Computed values

Crystal, Symmetry, System, Theory, Remark, "Nearest-neighbour Ir–P distance, charge state -1 [angstrom]", off-centre displacement of the Ir atom at charge -1 [angstrom], "Nearest-neighbour Ir–P distance, charge state -2 [angstrom]", off-centre displacement of the Ir atom at charge -2 [angstrom]
AlGa3P4, P-43m, "Ir substitutional on Al (IrAl), chemically ordered alloy", r²SCAN, this charge state isn't settled, 2.31, 0.01, 2.29, 0.16